Computed values

Calculations on Mo substituting for Ni at the Σ9 (221)[1-10] symmetric tilt grain boundary in CsCl-type NiAl (one solute atom per 0.74 nm²) with PBEsol (remark: not checked against measurements) yield a ΔE_seg for the lowest-energy segregation site, bulk NiAl substitutional reference (negative = attractive) of -0.47 eV. With r2SCAN, we obtain for Mg-for-Ni substitution at the coincidence-site-lattice interface of NiAl(110) with O-terminated α-quartz SiO₂(0001) (substituting for Ni 1.1 Å from the interface plane, one solute atom per 1.74 nm², matched at 15:8 surface cells, rotated by 30°, SiO2 strained by 2.9% and 0.8%) (remark: not checked against measurements; an idealized interface, with no sites tried inside the SiO2; the partner has distorted) a segregation energy from substitutional solution in the NiAl bulk (negative when the solute is bound) of -2.74 eV. Calculations on Ti substituting for Ni at the coincidence interface of NiAl(110) with Ta-terminated WC-type TaN(0001) (one solute atom per 1.51 nm², matched at 13:20 surface cells, rotated by 16.1°, TaN strained by 1.5% and -0.6%) with r2SCAN (remark: not checked against measurements; an idealized interface, with no sites tried inside the TaN) yield a ΔE_seg for the lowest-energy segregation site, bulk NiAl substitutional reference (negative = attractive) of -1.11 eV.